Calculated properties

With revPBE, we obtain for CuFOPb (space group P4/nmm, no. 129) a volume per atom of 15 Å3/atom.